When NdCrSe3 [Pnma] is calculated with r²SCAN, the V/N is 22.0 A^3/atom.

We ran rev-vdW-DF2 on SiN2S2O8F6 [#12] and found that its ρ is 2.35 g/cm³ and its decomposition energy (negative if stable) is 34 meV atom⁻¹.

When MgGa3GeN5 [#20] (temperature: 300) is calculated with HSE, the phonon thermal conductivity along c at room temperature from Boltzmann transport calculations with the HSE06 hybrid functional is 94.10 W/m·K.

When LiSb3Te2 [#164] is calculated with r2SCAN+rVV10, the calculated minimum direct energy gap is 0.15 eV.

When BaAgInTe2 [#160] is calculated with at 0 K, r2SCAN, the max. clamped EO coefficient rij is 2.52 pm/V, the maximum n³r (clamped) is 60.9 pm/V and the highest ratio of constant-strain n³r to relative permittivity along the field is 4.03 pm/V.

When Hf4TaN4 [#87] is calculated with r²SCAN, the bulk modulus is 263 GPa.

When LiAg2SbSeS3 [#7] is calculated with r²SCAN, the heat of formation is -0.44 eV per atom.

We ran r²SCAN on a (10-1) slab of Ni4SiB [#11] (spin polarisation off) and found that its surface formation energy is 2.19 J/m².

We ran r2SCAN+rVV10 on defect chalcopyrite CdAl2S4 and found that its ρ is 3.13 g/cm³, its decomposition energy (negative if stable) is -29 meV atom⁻¹ and its atomisation energy per atom is 4.17 eV per atom. Measurements on it find a density of 3.06 g/cm³ (thiogallate).

When LiIn3Ta2O6 [#193] is calculated with r2SCAN+rVV10, the polarization-dependent reflectance difference (633 nm) is 79 points.

When RbYHf2O6 [#10] is calculated with r2SCAN0 (remark: without LO-TO splitting), the highest phonon wavenumber at q = 0 (without LO–TO splitting) is 760 cm^-1.

When VO2Cl [#62] is calculated with G0W0 with the Bethe-Salpeter equation (from r2SCAN), the lowest direct excitonic transition energy from G₀W₀ and the Bethe–Salpeter equation is 2.30 eV and the binding energy of the lowest-lying singlet exciton with one-shot GW energies is 1.73 eV.

When Ca2Ti2SnO8 [#12] is calculated with HSE, the calculated band gap is 4.69 eV.

When a (11-1) slab of MgHg5S6 [#5] is calculated with r²SCAN, the surface formation energy is 0.30 J/m².

When PbMg2O4 [Imma] is calculated with G0W0 with spin-orbit coupling, the calculated band gap is 3.15 eV.

When LaAuO2 [#166] is calculated with r2SCANh, the calculated minimum direct energy gap is 3.64 eV, the calculated Eg (with SOC) is 3.29 eV, the ρ is 7.90 g/cm³ and the decomposition energy (negative if stable) is 52 meV atom⁻¹.

When KCaWReO8 [I-4] is calculated with r²SCAN, the V/N is 14.6 A^3/atom.

We ran r²SCAN on Rb10O [#83] (spin polarisation off) and found that its ρ is 1.71 g/cm³, its atomisation energy per atom is 1.22 eV per atom and its DOS(EF) is 0.66 per eV per atom.

We ran r²SCAN on UCo [I213] and found that its ρ is 16.10 g/cm³, its decomposition energy (negative if stable) is -66 meV atom⁻¹, its atomisation energy per atom is 5.22 eV per atom and its DOS(EF) is 0.84 per eV per atom. In the lab, it shows a density of 15.37 g/cm³ (body-centered cubic).

We ran r²SCAN on a (01-15) slab of TlSiTe3 [#148] and found that its surface formation energy is 0.11 J/m².

When B20 MnSi [#198] is calculated with r²SCAN, the calculated band gap is 0.00 eV. In experiments on it, the band gap is 0 eV (a metal, no gap).

When CuHg2GaTe4 [#121] (temperature: 300) is calculated with r2SCAN+rVV10 (remark: without scattering by electrons), the largest eigenvalue of κ_lat (r2SCAN, phonon BTE, T = 300 K) is 1.60 W/m·K, the direction-averaged phonon thermal conductivity of the isotopically pure crystal at room temperature from the Boltzmann transport equation with r2SCAN is 1.41 W/m·K, the lattice contribution to the thermal conductivity along a at room temperature (Boltzmann transport, r2SCAN functional) is 1.60 W/m·K, the κ_lat,b (300 K, BTE, r2SCAN) is 1.60 W/m·K and the r2SCAN BTE lattice thermal conductivity along c at room temperature is 1.01 W/m·K.

When the (102) surface of MoOsB4 [Pmma] is calculated with r²SCAN, the surface formation energy is 3.49 J/m².

We ran Boltzmann equation in r2SCAN on LaNbO3(TeO3) [#2] and found that its coherence fraction κC/(κP + κC) at room temperature from r2SCAN BTE calculations is 16.41 %, its ratio of κL in the most conductive direction to that in the least conductive at room temperature (Boltzmann transport, r²SCAN) is 1.78, its lattice thermal conductivity along the least conductive direction at room temperature (BTE, r2SCAN) is 2.14 W/m·K, its r2SCAN BTE mode-averaged phonon linewidth normalized by frequency at room temperature is 2.12 % and its Tr(κL)/3 (r2SCAN, T = 300 K) is 3 W/m·K.